Simulation summary

Crystal & Method & Formation enthalpy [eV/atom] & experiment \\
\hline
marcasite cobalt disulfide & r2SCAN+rVV10 & -0.50 & CoS2 (cubic, Pa-3): formation enthalpy -152.1 kJ/mol (298 K) \\